## Cd2KBO3BrCl (R3)
PBEsol results
ΘD (elastic): 183.7 K

## SnIrCa (P4/nmm), under 6 GPa
PBEsol results
min. optical phonon freq. at Γ (imag. as negative): 91.62 cm-1